Ca2La (Cmcm, orthorhombic) was studied in r²SCAN, where its magnetic moment equals 0.30 μB/atom.

Within r²SCAN, Sc3IrGa3Ge2 (P-62m, hexagonal) is found to have an EFG tensor eigenvalue Vzz for Sc of 1.48 ×10²¹ V/m², an electric field gradient asymmetry η at the scandium nucleus of 0.69, an absolute value of eQV_zz/h at the scandium nucleus of 7.87 MHz, a highest ν_NQR(Sc) of 1.60 MHz, an EFG tensor eigenvalue Vzz for Ga of -9.35 ×10²¹ V/m² and an electric field gradient asymmetry η at the gallium nucleus of 0.42.

Within r²SCAN, Mn2WGe (Pmmm, orthorhombic) is found to have a magnetic moment of 0.00 μB/atom.

TmAc3P2N6 (P-3m1, trigonal) was studied in r²SCAN, where its distance between the nearest phosphorus and nitrogen atoms equals 1.68 angstrom, its distance between the nearest thulium and nitrogen atoms equals 2.27 angstrom and its distance between the nearest actinium and nitrogen atoms equals 2.69 angstrom.